{"formula": "Nb2TiMoC4", "sg": "I-4m2", "xc": "HISS", "density of states within about 0.2 eV of the Fermi level [states/eV per atom]": 0.307}